Calculated properties

In3Te [#166], (11-20) surface, 6.2 Å thick by TM => workfunction 3.94 eV
Zr2NbRh [P4/mmm], Pd substituting for Rh, 1 in 8 by DFT (PBEsol) => energy of substitution 0.14 eV
AlIn4N3P2 [#160] by r2SCAN+rVV10 => average DOS within approximately ±0.2 eV of the Fermi level 0.063 states/eV per atom
SnTiBa2O6 [#225] by hybrid DFT (HSE06) => Debye temperature ΘD from the average sound velocity 561.5 K
SrHOI [#12] by hybrid DFT (HSE06) => formation energy per atom -2.00 eV/atom
CoAu2Sn4 [P-1] by DFT (r2SCAN) => V/N 21.6 Å³ per atom
GeTiTe3, I dopant on a Te site in a sheet, 1 out of 24 by hybrid DFT (HSE06) (remark: doubtful: the cells may be in different spin or electronic states, so their differences needn't come from the stated change) => energy of substitution 3.87 eV
omega-WB2 by DFT (r2SCAN) => average DOS within approximately ±0.4 eV of the Fermi level 0.263 states/eV per atom
Mo2W3Ta3 [#38], Bi dopant on a Ta site (next to 2 Mo, 2 Ta and 4 W), 1 out of 12 by PET-MAD-S 1.6 (machine-learned potential) => energy of substitution 2.80 eV
HfBi2Cu2O4SeS [#63] by SevenNet-l3i5 (machine-learned potential) (remark: doubtful: the cell and its end members may not have kept one structure) => enthalpy of mixing ΔH_mix from the I4/mmm end members Cu2Bi2HfO4Se2 and Cu2Bi2HfO4S2 0.808 meV per atom
TiTaCo2 [P4/mmm], (110) surface, 4.0 Å film by DFT (r2SCAN) => ⟨dNN⟩ 2.449 Å, height difference between the highest and lowest nuclei in the film 2.186 Å, minimum atomic pair distance r_min 2.434 Å
Ga2Nb2Ti [#127] by DFT (r2SCAN) => average DOS within approximately ±0.4 eV of the Fermi level 0.726 states/eV per atom